Compound, Case, Functional, Remark, Zr Bader charge (ground state) [e], Bader charge of Zr with the core hole (hole charge included) [e], Range (max − min) of Zr 3d5/2 shifts over like atoms in the initial-state approximation [eV]
hydroxylated (-111) surface of monoclinic ZrO2 with 4.5 bridging OH groups per nm², "surface Zr atom (bonded to 6 O and H; 1.6 Å below the adsorbate-free surface's top heavy atom; one of 2 alike) beside intact adsorbed SiH4, surface coverage 0.75 nm⁻²", r2SCAN on r2SCAN+rVV10 geometries, a bond of the surface opens, 2.62, 2.65, 0.13